Simulation summary

- Pb4Sn2S2Te3Se in Amm2, #38: r2SCAN volume 31.5 Å³ per atom